First-principles data

monoclinic ZrO$_{2}$ (space group P21/c) in which yttrium substitutes for 6.25% of the cations, filling one by one consecutive cation layers normal to b of the polar phase, and 1.56% of the oxygen sites are left empty to compensate, Zr$_{30}$Y$_{2}$O$_{63}$ cell at its equilibrium lattice parameters by r2SCAN+rVV10 -> monoclinic angle 99.1 degrees, crystal volume per cation-sublattice site 35.38 Å³
Sc-substituted m-phase ZrO$_{2}$ (P21/c) with a Sc cation fraction of 6.25% and a compensating O-vacancy fraction of 1.56%, epitaxially strained to the (001) plane of the polar phase at -2% biaxial strain, in its own lowest-energy orientation, single Zr$_{30}$Sc$_{2}$O$_{63}$ SQS by r2SCAN+rVV10 -> monoclinic angle 97.9 degrees, crystal volume per cation-sublattice site 33.99 Å³, σ$_{∥}$ (mean in-plane stress, tensile positive) -9.5 GPa
layer-ordered Si-doped m-HfO$_{2}$ (P21/c, 12.5% of cations, consecutive cation planes filled in turn normal to the polar phase's a direction), Hf$_{28}$Si$_{4}$O$_{64}$ cell at its equilibrium lattice parameters by r2SCAN+rVV10 -> monoclinic angle 99.5 degrees, crystal volume per cation-sublattice site 33.66 Å³
Hf$_{0.5}$Zr$_{0.5}$O$_{2}$:La,Sc (P21/c monoclinic), La on 6.25% and Sc on 6.25% of cation sites, compensating vacancies on 3.12% of O sites, stress-free, Hf$_{14}$Zr$_{14}$La$_{2}$Sc$_{2}$O$_{62}$ SQS supercell, one configuration by r2SCAN+rVV10 -> monoclinic angle 97.9 degrees, crystal volume per cation-sublattice site 35.10 Å³
monoclinic (P21/c) ZrO2 with Sc on 12.5% of the cation sites and F on 6.25% of the anion sites, stress-free, one quasi-random Zr28Sc4O60F4 cell by r2SCAN+rVV10 -> monoclinic angle 99.3 degrees, crystal volume per cation-sublattice site 35.06 Å³
Ti-substituted HfO$_{2}$ (monoclinic, P21/c) with a Ti cation fraction of 6.25%, epitaxially strained to the (001) plane of the polar phase at 0% biaxial strain, in its own lowest-energy orientation, single Hf$_{30}$Ti$_{2}$O$_{64}$ SQS by r2SCAN+rVV10 -> monoclinic angle 98.7 degrees, crystal volume per cation-sublattice site 33.72 Å³, σ$_{∥}$ (mean in-plane stress, tensile positive) -0.3 GPa
Sn-substituted Hf$_{0.5}$Zr$_{0.5}$O$_{2}$ (monoclinic, P21/c) with a Sn cation fraction of 37.5%, stress-free, Sn$_{12}$Hf$_{10}$Zr$_{10}$O$_{64}$ SQS supercell, one configuration by r2SCAN+rVV10 (remark: the monoclinic phase is strongly distorted) -> monoclinic angle 95.2 degrees, crystal volume per cation-sublattice site 35.19 Å³
Hf$_{0.5}$Zr$_{0.5}$O$_{2}$:Gd,Sc (P21/c monoclinic), Gd on 3.12% and Sc on 3.12% of cation sites, compensating vacancies on 1.56% of O sites, stress-free, Hf$_{15}$Zr$_{15}$GdScO$_{63}$ SQS supercell, one configuration by r2SCAN+rVV10 -> monoclinic angle 99.1 degrees, crystal volume per cation-sublattice site 34.82 Å³